Formula  Case  Theory  Remark  Si 2p chemical shift relative to the same atom in the absence of the defect [eV]
nitrided SiO2/Si(001)  Si atom (bonded to 1 O at 1.68 Å and 2 Si at 2.40 Å; 2.5 Å from the defect's centre; 1.3 Å into the Si from the interface) at a regular Si-Si bond with added F (charge -1; 1.2 Å into the Si from the interface) in a stack  r2SCAN ΔSCF on HSE06 geometries  atoms' shifts narrowly missed their lab check; one small model of the interface; atoms move off their sites; the frozen core made Si's shifts 12% too large in test molecules  -1.13